Calculated properties

| formula | symmetry | system | lab value | functional | remark | work function [eV] |
|---|---|---|---|---|---|---|
| orthorhombic NiGe | Pnma, #62 | (001) facet, 5.7 Å thick film | - | GGA-PBEsol | - | 4.41 |
| hcp Cu | - | (0001) facet, 22.7 Å thick film | Cu (Fm-3m): work function = 4.48 eV | GGA-PBEsol | doubtful | 4.89 |
| Te | Pm-3m, #221 | (001) facet, 12.8 Å thick film | Te (P3121): work function = 4.7 eV (contact potential) | GGA-PBE | - | 4.72 |
| CaCo2As2 | I4/mmm, #139 | (101) facet, 3.7 Å thick film | - | GGA-PBE | - | 4.49 |
| PdNi | R-3m, #166 | (11-20) facet, 8.1 Å thick film | - | GGA-PBE | - | 4.66 |
| RuFe | - | (110) film, about 8 Å thick, with Os for the outermost Ru | - | GGA-PBE | - | 4.85 |
| WGeSi | - | slab cut parallel to the (010) plane, t_film ≈ 8 Å, surface ∥ parent {001}_tet, Pt replacing the outermost Ge | - | LDA | - | 4.86 |
| Si3CGe2 | P3m1 | (11-20) surface, 7.3 Å film | - | GGA-PBEsol | - | 4.70 |
| InN | - | slab cut parallel to the (110) plane, approx. thickness 8 Å, Ga instead of the outermost In | - | GGA-PBEsol | - | 5.30 |
| Nb2MoWSe8 | - | 2D sheet | - | rev-vdW-DF2 | - | 5.58 |
| MoSi2 | - | slab cut parallel to the (001) plane, approx. thickness 8 Å, As instead of the outermost Si | - | LDA | - | 4.92 |
| TiTaC | - | (11-20) film, about 9 Å thick, with Nb for the outermost Ta | - | GGA-PBE | - | 3.29 |
| TiCrC2 | R-3m, #166 | (11-20) facet, 4.4 Å thick film | - | GGA-PBEsol | doubtful | 4.33 |
| HfSeTe | P3m1 | sheet, 1 layer | - | PBE+D3(BJ) | - | 4.76 |
| SiAl2 | P-3m1 | (10-10) surface, 22.2 Å film | - | PW91 | - | 4.22 |
| VSeTe | P-3m1, #164 | 2D sheet, 3-layer slab | - | rev-vdW-DF2 | doubtful | 5.50 |
| Mo6C5 | C2/m, #12 | (110) facet, 4.4 Å thick film | - | r²SCAN | - | 3.92 |
| HfZrSe2Te2 | Cm, #8 | 2D sheet, 1 ML | - | rev-vdW-DF2 | - | 4.99 |
| Ti2Te2P | - | B incorporated on the P sublattice in a sheet, 25% B doping | - | r²SCAN+rVV10 | - | 5.13 |
| HfZrCN | R3m, #160 | (11-20) facet, 9.8 Å thick film | - | GGA-PBE | - | 3.19 |
| HfTaNbC3 | Imm2 | (010) surface, 11.2 Å film | - | WC | - | 3.37 |
| Hf5ZrN6 | C2/m | (100) surface, 4.8 Å film | - | GGA-PBE | - | 3.71 |
| MgMnGe | P4/nmm, #129 | (100) facet, 9.7 Å thick film | - | vdW-DF-C09 | - | 4.06 |
| NbSSe | P63mc, #186 | 2D sheet, 1 ML | - | LDA | doubtful | 6.07 |
| NbWO4 | I-4m2, #119 | (100) facet, 4.0 Å thick film | - | RPBE | - | 3.60 |
| Sn3Ge2Pb | Imm2, #44 | (010) facet, 6.7 Å thick film | - | GGA-PBEsol | - | 4.51 |
| Ag3Zn | Pm-3m, #221 | (111) facet, 9.2 Å thick film | - | GGA-PBE | - | 4.35 |
| ZrTi2N3 | Immm, #71 | (001) facet, 9.3 Å thick film | - | r²SCAN | - | 3.24 |
| BaSi | Cmcm, #63 | (001) facet, 10.2 Å thick film | - | rSCAN | - | 2.55 |
| CoNiAl2 | Cmcm, #63 | (001) facet, 4.1 Å thick film | - | GGA-PBE | - | 4.71 |
| Ru2P | Fm-3m, #225 | (111) facet, 6.3 Å thick film | - | r²SCAN | - | 4.65 |
| theta-Al2Cu | I4/mcm | (100) surface, 5.9 Å film | - | AM05 | - | 4.35 |